Formula; Symmetry; Functional; Result
intermetallic TaW4; R-3m, No. 166; r2SCAN meta-GGA; energy of formation -0.1 eV per atom
Bi8BeIr7O32 (bismuth beryllium iridium oxide); P1, No. 1; r2SCANh; energy of formation -1.0 eV per atom
AgGa15Bi8P8; C2; r2SCAN+rVV10; bulk modulus 62 GPa
Cu2Ge3O8; C2/m, No. 12; r2SCAN+rVV10; "shear modulus 80 GPa; Young's modulus 206 GPa"